First-principles data

crystal, space group, system, functional, remark, result
cubic GeF4, #217, at 2 GPa, HSE06+BSE, -, optical transition energy (median) 13.10 eV
rhombohedral Ta2V3Rh, #166, -, SevenNet-0 (machine-learned potential), -, lowest zone-center optical phonon frequency (negative if imaginary) 61.51 cm⁻¹
Na3CrBr6, P-31c, -, r²SCAN+rVV10, -, largest atomic spin magnetic moment 2.872 μB
orthorhombic Fe2Pd3Pt2Ni, #25, -, r2SCAN, -, heat of formation -0.12 eV/atom
Ta3Nb2Ru3, Cmmm, -, r²SCAN-L, -, DOS within ~0.2 eV of E_F 0.695 states/eV per atom
trigonal Cd6SSeTe4, #156, -, HSE06, -, calculated E_g 1.08 eV
monoclinic CaAs4, #14, -, PBEsol, -, lowest zone-center optical phonon frequency (negative if imaginary) 40.16 cm⁻¹
orthorhombic V11Co, #71, -, r2SCAN, -, lattice parameter a 4.243 angstrom; b lattice parameter 5.921 angstrom; c 12.31 angstrom; theoretical density 6.652 g/cm³; average nearest-neighbor distance ⟨d_NN⟩ 2.516 angstrom; shortest V–X distance (X in the first shell) 2.513 angstrom
monoclinic HfZr2O, #5, at 3 GPa, optB88-vdW, -, calculated E_g 0.00 eV
rhombohedral Au3AgSn4, #146, -, PBEsol, -, volume per atom 21.4 Å³ per atom
tetragonal Ta3Au2, #139, -, PBEsol, -, heat of formation -0.18 eV/atom
hexagonal MgTa2B6, #191, -, GAM, without LO-TO splitting, highest-frequency Γ mode without LO–TO splitting 1004 cm⁻¹